Simulation summary

With SCAN+rVV10, we obtain for the (100) ScPt₂Zn surface (I4̄m2) (film 7.6 angstroms in thickness) (remark: doubtful: it includes the strain energy of another functional's geometry) an E_surf of 2.10 J/m^2. With PBEsol, we obtain for scheelite-type NaReO₄ an atomic volume of 13.9 Å³/atom. With PBEsol, we obtain for a (100)-oriented film of VRh₂ (thickness ≈ 10 Å) an average DOS within approximately ±0.2 eV of the Fermi level of 1.061 states/eV per atom. With HSE06, we obtain for the (010) IrSiTe surface (P2₁/c) (film 9.4 angstroms in thickness) a VBM depth below vacuum of 5.16 eV. With r2SCAN, we obtain for a (010)-oriented film of MnFe₃Co (thickness: approx. 8 Å, indexing: ordered cell, substitution: Pt for outermost Mn) a magnetic moment per atom of 2.43 μB per atom. With rSCAN, we obtain for RbHgBr₃ (C2/m) a computed E_gap of 2.79 eV. With PBEsol+DMFT, we obtain for the (010) La₅CoAu₂ surface (Pbam) (film 6.2 angstroms in thickness) a computed E_gap of 0.00 eV. With LDA, we obtain for Fe₅CoRh₂ (I4/mmm) a formation energy from the elements of 0.09 eV/atom. With PBEsol, we obtain for Ag substituting for Pd in SrPd₄In₆ (I4̄2m) (1 of 12 replaced) an average DOS within approximately ±0.4 eV of the Fermi level of 0.430 states/eV per atom. With r2SCAN+D4, we obtain for Se substituting for P (site 3 of 4) in InGa₇P₈ (Amm2) (1 of 16 replaced) a substitution energy E_sub of 0.91 eV. With BEEF-vdW, we obtain for Ba₃Ag₈ (Immm) an average DOS within approximately ±0.4 eV of the Fermi level of 0.387 states/eV per atom. Calculations on Zr₈CN₂ (C2/m) with r2SCAN yield a lattice parameter along the a axis of 10.39 angstrom, a b-axis lattice constant of 7.698 angstrom, a lattice constant c of 4.952 angstrom, a ρ of 6.457 g/cm3, a mean nearest-neighbour (NN) spacing of 2.229 angstrom and a conventional-cell β of 90.75 deg. With r2SCAN+rVV10, we obtain for Au substituting for Ge in GeAs₂Te₄ (R3̄m) (1 of 4 replaced) a substitution energy E_sub of 0.32 eV. Calculations on Zr substituting for Ti in Cu3Au-type TiPt₃ (Zr doping level: 12.5%) with LDA yield an average DOS within approximately ±0.4 eV of the Fermi level of 0.721 states/eV per atom. With DSH, we obtain for Bi substituting for Hf in HfCl2Br2 (P2/c) (1 in 6) a computed maximum gap around the Fermi energy of 3.898 eV, a computed gap between the highest occupied and lowest unoccupied levels of 1.632 eV, a total spin magnetic moment of the cell of 1 μ_B and a largest local spin magnetic moment μ_spin of 0.239 μ_B. Calculations on As substituting for S (site 3 of 3) in TiSnS₂Se₂ (Cm) (1 of 12 replaced) with LDA yield an average DOS within approximately ±0.4 eV of the Fermi level of 0.297 states/eV per atom. Calculations on the (010) HfPd₆Zn₅ surface (Cmmm) (film 18.1 angstroms in thickness) with r2SCAN yield a mean nearest-neighbour (NN) spacing of 2.647 angstrom, a vertical distance between the film's topmost and bottommost nuclei of 16.47 angstrom and a smallest interatomic separation of 2.616 angstrom. With r2SCAN, we obtain for In substituting for Sn in SnTe₃ (P4/mmm) (1 of 8 replaced) a substitution energy E_sub of -0.22 eV. Calculations on the (100) CoSb2-type RhP₂ surface (film 15.8 angstroms in thickness) with HSE06 yield a computed E_gap of 0.34 eV. Measurements on bulk RhP2 (P21/c) find an optical gap of 1.0 eV (300 K, direct, approximate). With PET-OMat-S (machine-learned potential), we obtain for Sn₂Ge₅C (Pm) a formation energy from the elements of 0.33 eV/atom. With HSE06, we obtain for Cu substituting for Ag (next to 12 Ag) in NiAg₇ (Fm3̄m) (1 of 28 replaced) (remark: doubtful: it includes the strain energy of another functional's geometry) a substitution energy E_sub of 0.16 eV. Calculations on a neutral Zr-on-Zn antisite in Zr4ZnGa (P4/mcc) (24-atom cell, from the pure elements) with PBEsol yield a formation enthalpy of 1.07 eV. Calculations on Fr₂SnI₄ (I4/mmm) with SCAN+rVV10 yield a computed E_gap of 1.12 eV. Calculations on the (112̄0) Ti₂InS surface (R3m) (film 5.0 angstroms in thickness) with PBEsol yield a computed E_gap of 0.00 eV.